Simulation summary

compound & system & functional & remark & reactive adsorption energy E_ads vs. gas-phase adsorbate (more negative = stronger binding) [eV] \\
\hline
CO adsorbed on GaN(10-10) with one OH on each top Ga and one H on each top N & coverage 1.01 per nm², reacted: CHO2 (with OH from the surface, on Ga) & rev-vdW-DF2//r²SCAN+rVV10 & not checked against measurements; other products may be lower & -0.36 \\
ClF3 adsorbate on a clean InP(110) substrate & coverage 0.68 per nm², reacted: split into Cl (on In and P), 2 × F (on In) and F (on P), 3 Cl-F bonds opened & r²SCAN+rVV10 & this method missed its lab check; other products may be lower & -8.84 \\
TaF5 adsorbed on Si(100)-(2×1), with one Cl on each dimer atom & coverage 0.85 per nm², reacted: TaF5Cl (with Cl from the surface, on Si) & RPBE-D3//r²SCAN+rVV10 & not checked against measurements; counts from the monomer, though the vapour can be largely dimers; other products may be lower & -0.04 \\
B2H6 adsorbed on bare monoclinic HfO2(001) & coverage 0.95 per nm², reacted: split into BH2 (on Hf and O) and BH4 (on Hf), 2 B-H bonds opened & RPBE-D3//r²SCAN+rVV10 & not checked against measurements; the surface is metastable, as it has a lower form; other products may be lower & -1.78 \\
Zr(NEtMe)4 adsorbed on β-Si3N4(0001) with 6.0 OH and 6.0 NH per nm² & coverage 0.67 per nm², reacted: ZrC12H33N4 (with H from the surface, on O) & rev-vdW-DF2//r²SCAN+rVV10 & not checked against measurements; the surface is metastable, as it has a lower form; other products may be lower & -1.78 \\
RuO4 on Ge(100)(2×1) with a single OH and a single H on each dimer, the OH groups aligned on one side of the row & coverage 0.78 per nm², reacted: RuO4H (with H from the surface, on Ge) & HSE06-D3//r²SCAN+rVV10 & not checked against measurements; other products may be lower & -4.86 \\
XeF2 adsorbate on a clean GaAs(110) substrate & coverage 0.74 per nm², reacted: split into Xe (unbound), F (on Ga) and F (on As), 2 Xe-F bonds opened & HSE06-D3//r²SCAN+rVV10 & the same calculation in r2SCAN+rVV10 missed its lab check & -5.17 \\
WCl5 on Si-CH3-terminated α-cristobalite SiO2(101) (4.9 Si-CH3 per nm²) & coverage 0.61 per nm², reacted: split into WCH3Cl4 (with CH3 from the surface, unbound) and Cl (on Si), 1 W-Cl bond opened & RPBE-D3//r²SCAN+rVV10 & not checked against measurements; other products may be lower & -0.39 \\
SiH2(NEt2)2 adsorbed on bare TiN(111), ending in Ti & coverage 0.68 per nm², reacted: split into SiC8H20N2 (on Ti) and 2 × H (on Ti), 2 Si-H and 1 C-H bonds opened and 1 Si-H bond formed & rev-vdW-DF2 & the same calculation in r2SCAN+rVV10 missed its lab check; other products may be lower & -6.23 \\
SiMe3F adsorbed on bare monoclinic ZrO2(-111) & coverage 0.75 per nm², reacted: split into SiC3H9 (on O) and F (on Zr), 1 Si-F bond opened & r²SCAN+rVV10 & not checked against measurements; other products may be lower & -2.10 \\
TMIn on the bare InAs(110) surface & coverage 0.64 per nm², reacted: split into InC2H6 (on As) and CH3 (on In), 1 In-C bond opened & HSE06-D3//r²SCAN+rVV10 & the same calculation in r2SCAN+rVV10 missed its lab check; other products may be lower & -1.73 \\
enol tautomer of hexafluoroacetylacetone adsorbed on a bare titanium (0001) surface & coverage 0.84 per nm², reacted: split into C5HO2F4 (on Ti), 2 × F (on Ti) and H (on Ti), 1 O-H and 2 C-F bonds opened & r²SCAN+rVV10 & this method missed its lab check; the slab's magnetism is unchecked; the slab's magnetism is probably much exaggerated; other products may be lower & -11.05 \\